Within HSE06 + SOC, holes in SiSe (space group Cmc21) is found to have a Seebeck coefficient at 600 K and a carrier concentration of 1e+18 cm⁻³ of 594 μV/K, a Seebeck coefficient at 600 K and a carrier concentration of 1e+19 cm⁻³ of 396 μV/K, a Seebeck coefficient at 600 K and a carrier concentration of 1e+20 cm⁻³ of 203 μV/K and a Seebeck coefficient at 600 K and a carrier concentration of 1e+21 cm⁻³ of 56 μV/K.

Within HSE06 + SOC, electrons in the conduction band of Y2ZnPtO6 (space group P21/c) is found to have a Seebeck coefficient at 600 K and a carrier concentration of 1e+18 cm⁻³ of -713 μV/K, a Seebeck coefficient at 600 K and a carrier concentration of 1e+19 cm⁻³ of -514 μV/K, a Seebeck coefficient at 600 K and a carrier concentration of 1e+20 cm⁻³ of -318 μV/K and a Seebeck coefficient at 600 K and a carrier concentration of 1e+21 cm⁻³ of -140 μV/K.

Within r2SCAN + SOC, hole transport in Ca(SCN)2·2H2O (space group Pnma) is found to have a Seebeck coefficient at 600 K and a carrier concentration of 1e+18 cm⁻³ of 770 μV/K, a Seebeck coefficient at 600 K and a carrier concentration of 1e+19 cm⁻³ of 571 μV/K, a Seebeck coefficient at 600 K and a carrier concentration of 1e+20 cm⁻³ of 373 μV/K and a Seebeck coefficient at 600 K and a carrier concentration of 1e+21 cm⁻³ of 175 μV/K.

Within r2SCAN + SOC, hole transport in tin(II) phenylphosphonate (space group Cc) (remark: The holes are so heavy that they may hop rather than move in bands, which the calculation assumes) is found to have a Seebeck coefficient at 600 K and a carrier concentration of 1e+18 cm⁻³ of 778 μV/K, a Seebeck coefficient at 600 K and a carrier concentration of 1e+19 cm⁻³ of 580 μV/K, a Seebeck coefficient at 600 K and a carrier concentration of 1e+20 cm⁻³ of 381 μV/K and a Seebeck coefficient at 600 K and a carrier concentration of 1e+21 cm⁻³ of 182 μV/K.